Computed values

We ran SCAN+rVV10 on CdSn₂Se₃ (P-3m1) and found that its density of states within about 0.2 eV of the Fermi level is 0.019 states/eV per atom.